K2SrSnS4 (I-42m), -4.5% biaxial strain in the (001) plane by r²SCAN+D3(BJ) => volume 24.3 Å³/atom